Calculated properties

We ran LDA on monoclinic ZrO$_{2}$, space group P21/c, doped with sodium (6.25% of cation sites) and containing 4.69% compensating oxygen vacancies (stress-free, Zr$_{30}$Na$_{2}$O$_{61}$ SQS supercell, one configuration) and found that its mean static permittivity (at fixed strain) is 18.4, its lowest principal static permittivity (at fixed strain) is 15.7, its middle principal static permittivity (at fixed strain) is 19.3 and its highest principal static permittivity (at fixed strain) is 20.3.